When chalcopyrite AgInS2 (I-42d) is calculated with DFT (r2SCAN), the lattice thermal conductivity in its best direction at 300 K by the Boltzmann equation in r2SCAN is 0.99 W/(m K).

When triclinic Cd2CuO8P2 (P-1) is calculated with r²SCAN+U (remark: the magnetic order is undecided), the net moment is 0.00 μB per atom.

When tetragonal BeLi2S4Si (I-4) is calculated with hybrid DFT (HSE06), the theoretical least direct gap is 4.19 eV.

When Cu6MnTaSe8 (F-43m) is calculated with hybrid DFT (HSE06), the density is 5.53 g/cm³ and the energy above competing phases is 63 meV/atom.

When VOF2 (Cc) is calculated with hybrid DFT (HSE06) (remark: without scattering by spins), the lattice thermal conductivity along a at 300 K by the Boltzmann equation in HSE06 is 7.36 W/(m K), the lattice thermal conductivity along b at 300 K by the Boltzmann equation in HSE06 is 7.36 W/(m K), the lattice thermal conductivity along c at 300 K by the Boltzmann equation in HSE06 is 6.44 W/(m K), the mean lattice thermal conductivity with one isotope of each element at 300 K by the Boltzmann equation in HSE06 is 7.06 W/(m K) and the lattice thermal conductivity in its best direction at 300 K by the Boltzmann equation in HSE06 is 7.36 W/(m K).

We ran perturbation theory (r²SCAN) on tetragonal KPb (I41/acd) and found that its electronic permittivity, as AMSET was given it is 11.6.

When As3Se2 (R-3m) is calculated with DFT (r2SCAN), the phonon-limited resistivity at 300 K along the best direction is 57.27 μΩ cm.

We ran DFT (r2SCAN) on orthorhombic Ge3Rh5 (Pbam) and found that its width of the hyperbolic range of photon energy is 0.00 eV, its chroma C* is 3, its lightness L* is 80, its redness a* is 0.00, its yellowness b* is 3 and its least plasma energy over polarisations is 2.07 eV.

When cubic BiRhZr (F-43m) is calculated with DFT (r2SCAN), the density is 10.18 g/cm³, the energy above competing phases is -233 meV/atom and the cohesive energy is 5.29 eV/atom.

When orthorhombic Ge6Nb5Ti5 (Amm2) is calculated with DFT (r2SCAN), the net moment is 0.00 μB per atom.

We ran r²SCAN+rVV10 on orthorhombic Hg2Te2Y5 (Cmce) and found that its shear modulus is 35 GPa and its Young's modulus is 90 GPa.

When orthorhombic B4VY (Pbam) is calculated with G₀W₀@r²SCAN, the lifetime of electrons at 2 eV by G0W0 is 4.9 fs, the inelastic mean free path of electrons at 2 eV by G0W0 is 1.2 nm, the inelastic mean free path of electrons at 5 eV by G0W0 is 0.7 nm, the lifetime of holes at 2 eV by G0W0 is 7.4 fs and the inelastic mean free path of holes at 2 eV by G0W0 is 1.7 nm.

When LaCu4GeP2 (P4/nmm) is calculated with DFT (r2SCAN), the ratio of the second-greatest to the greatest of the three principal plasma energies is 1, the share of sunlight that a flat surface absorbs is 45 %, the transmittance of daylight through a film 10 nm thick is 24 %, the plasmonic quality −ε1/ε2 at 633 nm is 0.00, the reflectance at 633 nm is 46 % and the contrast of the reflectance between polarisations at 633 nm is 11 points.

When PdP3 (Im-3) is calculated with isotropic Eliashberg theory in r²SCAN, the superconducting temperature by isotropic Eliashberg theory is 6.3 K.

When orthorhombic As2Ga4O9 (Pbam) is calculated with DFT (r2SCAN), the energy of formation is -1.80 eV per atom.

When the (11-1) surface of Cs2RbTe3 (C2/m) is calculated with DFT (r2SCAN), the surface energy is 0.14 J/m².